{"compound": "Cr5Ir", "space_group": "P4/mmm", "system": "-3% equibiaxial strain in (100)", "method": "r²SCAN", "remark": "doubtful", "volume [Å³ per atom]": 12.9}
{"compound": "AgHgInTe3", "space_group": "Cc", "method": "PBEsol", "volume [Å³ per atom]": 33.6}